Task: estimate the r²SCAN result for HfTaC2 in R-3m.
Answer: electronic DOS in a window of about ±0.4 eV centered on the Fermi energy 0.257 states/eV per atom

Q: What does r2SCAN-L give for a neutral O vacancy (next to 2 Cr and 4 Mg) in Mg6VCrO8 in P4/mmm (32-atom cell)?
A: The electronic DOS in a window of about ±0.4 eV centered on the Fermi energy is 0.059 states/eV per atom, the near-EF spin polarization is 75.12 %, the total magnetic moment per cell is 2 μB and the maximum local spin moment is 3.649 μB.

Task: estimate the HSE06 result for a neutral B interstitial defect (B_i) in YScRuAg in P4mm, no. 99 (32-atom cell).
Answer: electronic DOS in a window of about ±0.4 eV centered on the Fermi energy 0.451 states/eV per atom

Task: estimate the PBEsol result for V12Al3Sn in Fm-3, no. 202.
Answer: electronic DOS in a window of about ±0.4 eV centered on the Fermi energy 1.393 states/eV per atom and highest Γ-point phonon frequency of the simulation cell 381.1 cm^-1